First-principles data

optB88-vdW run on HgGeCl6 (R-3) finished: bulk modulus = 34 GPa
CAM-B3LYP run on ZnGePSb (Cc) finished: bulk modulus = 68 GPa
DFT (PBEsol) run on Ga2AlBN4 (P-42m) finished: bulk modulus = 226 GPa
DFT (PBEsol) run on GeTiO4 (Cmmm) finished: bulk modulus = 227 GPa
SevenNet-0 (machine-learned potential) run on CaAl2As2 (R-3m) finished: bulk modulus = 52 GPa
SevenNet-l3i5 (machine-learned potential) run on TiV2CN2 (Cm) finished: bulk modulus = 238 GPa
DFT (PBEsol) run on CsKCd2Cl4Br2 (I4/mmm) finished: bulk modulus = 33 GPa
PET-MAD-S 1.6 (machine-learned potential) run on B3N2P (I-4m2) finished: bulk modulus = 252 GPa